Calculated properties

When TaNiGa (P-62m) (under biaxial strain of +1% in the (0001) plane) is calculated with r²SCAN, the mean density of states in a window of roughly ±0.2 eV centred on E_F is 0.447 states/eV per atom, the E_strained − E_unstrained is 1.999 meV atom⁻¹ and the ⟨σ_∥⟩ (tension positive) is 2.206 GPa. We ran r²SCAN on S (sulfur) (I4/mmm) and found that its mean density of states in a window of roughly ±0.2 eV centred on E_F is 0.315 states/eV per atom and its average Fermi velocity is 9.129 10⁵ m/s. We ran GGA-PBEsol on SnAu2SbBi2 (Cm) and found that its mean density of states in a window of roughly ±0.2 eV centred on E_F is 0.324 states/eV per atom. When Sr4Ni3Sb (Pmm2) is calculated with HSE, the mean density of states in a window of roughly ±0.2 eV centred on E_F is 0.334 states/eV per atom. We ran LDA on Hf2CoIr2NiAl2 (P-4m2) and found that its mean density of states in a window of roughly ±0.2 eV centred on E_F is 0.622 states/eV per atom, its spin polarization near E_F is -1.69 % and its maximum spin magnetic moment on a single atom is 0.772 μ_B. When Ta2Au2C (R-3m) is calculated with LDA, the mean density of states in a window of roughly ±0.2 eV centred on E_F is 0.522 states/eV per atom. We ran OFR2 on FeSi2 (Fm-3m) and found that its mean density of states in a window of roughly ±0.2 eV centred on E_F is 0.869 states/eV per atom and its average Fermi velocity is 4.195 10⁵ m/s. When ZrW2NbC4 (C2/m) (under biaxial strain of +0.8% in the (001) plane) is calculated with GGA-PBEsol, the mean density of states in a window of roughly ±0.2 eV centred on E_F is 0.283 states/eV per atom, the E_strained − E_unstrained is 2.983 meV atom⁻¹ and the ⟨σ_∥⟩ (tension positive) is 5.513 GPa.